Density: calculated and measured

cubic MnZrF6
- calculated, r2SCAN+U: 3.08 g/cm³
- calculated, DFT (r2SCAN): 3.1 g/cm³
- calculated, hybrid DFT (HSE06): 3.072 g/cm³
- experiment: 3.177 g/cm³ (cubic, ordered ReO3 type, X-ray density)

Co (Fm-3m)
- calculated, DFT-LDA: 9.733 g/cm³
- calculated, DFT (PBE): 8.989 g/cm³
- calculated, DFT (r2SCAN): 9.03 g/cm³
- experiment: 8.7 g/cm³ (β, 293 K)

Tl4PbI6 (Pbam)
- calculated, DFT (PBEsol): 7.143 g/cm³
- calculated, r2SCAN+rVV10: 6.94 g/cm³
- experiment: 6.7 g/cm³ (measured density)

cubic RbCdF3
- calculated, DFT (PBEsol): 4.895 g/cm³
- calculated, hybrid DFT (HSE06): 4.78 g/cm³
- calculated, DFT (r2SCAN): 4.92 g/cm³
- experiment: 4.971 g/cm³ (perovskite (cubic), 298 K, X-ray)

Na5GaO4 (Pbca)
- calculated, DFT (r2SCAN): 3.05 g/cm³
- experiment: 3.04 g/cm³ (orthorhombic)

CaIn2S4 (Fd-3m)
- calculated, HSEsol: 3.91 g/cm³
- calculated, DFT (r2SCAN): 3.8 g/cm³
- experiment: 4.1 g/cm³ (spinel)
- experiment: 4.198 g/cm³ (spinel, X-ray density)

Zn2TiO4 (Fd-3m)
- calculated, DFT (r2SCAN): 5.37 g/cm³
- experiment: 5.12 g/cm³ (spinel)
- experiment: 5.295 g/cm³ (spinel, X-ray density)
- experiment: 5.33 g/cm³ (spinel, X-ray density)

NaBF4 (Cmcm)
- calculated, DFT (PBE): 2.19 g/cm³
- experiment: 2.47 g/cm³ (293.15 K)
- experiment: 2.507 g/cm³ (ferruccite, from unit cell, X-ray)
- experiment: 2.496 g/cm³ (ferruccite)

fluorite-type SmH2
- calculated, DFT (r2SCAN): 6.53 g/cm³
- calculated, DFT (PBEsol): 6.247 g/cm³
- experiment: 6.52 g/cm³

palladosilicide (Pd2Si)
- calculated, DFT (PBEsol): 9.61 g/cm³
- calculated, DFT (r2SCAN): 9.45 g/cm³
- calculated, DFT-LDA: 9.836 g/cm³
- experiment: 9.46 g/cm³ (hexagonal, large cell)
- experiment: 9.59 g/cm³

Th2N2Te (I4/mmm)
- calculated, DFT (PBE): 9.27 g/cm³
- calculated, DFT (r2SCAN): 9.28 g/cm³
- calculated, hybrid DFT (HSE06): 9.38 g/cm³
- experiment: 9.44 g/cm³ (U2N2Sb type, X-ray density, X-ray diffraction)

beta-Na3AlF6 (Fm-3m)
- calculated, DFT (PBE): 2.7 g/cm³
- experiment: 2.77 g/cm³ (cubic, high-temperature phase, stable above 565 C)